| compound | system | functional | remark | log10(k_∞/cm³ molecule⁻¹ s⁻¹) at 100 °C | log10(k_∞/cm³ molecule⁻¹ s⁻¹) at 200 °C | log10(k_∞/cm³ molecule⁻¹ s⁻¹) at 300 °C | log10(k_∞/cm³ molecule⁻¹ s⁻¹) at 400 °C |
|---|---|---|---|---|---|---|---|
| gas-phase reaction MoCl5 + cyclo[OSiH2OSiH2OSiH2OSiH2] → Mo(OSiH2OSiH2OSiH2OSiH2Cl)Cl4 | second reactant: a molecular model of a siloxane ring of four Si; surface modeled: silica | transition-state theory with Eckart tunneling on ωB97M-V//ωB97X-D3(BJ) | not checked against measurements | -23.0 | -21.6 | -20.7 | -20.0 |
| gas-phase silylation Si(CH3)3(N(CH3)2) + Si2H6 → CH3N(CH3)Si(CH3)2SiH3 + SiH3CH3 | - | transition-state theory with Eckart tunneling on PW6B95-D3(BJ)//ωB97X-D3(BJ) | not checked against measurements | -60.5 | -51.0 | -44.9 | -40.5 |